Simulation summary

DFT (PBEsol) run on HfTi₂NbSi₈ (space group Amm2), +4.5% biaxial strain in the (001) plane finished: average volume per atom = 15.4 Å³/atom
r²SCAN+rVV10 run on TlBiSe2 (space group R-3m), +2% biaxial strain in the (0001) plane finished: average volume per atom = 30.0 Å³/atom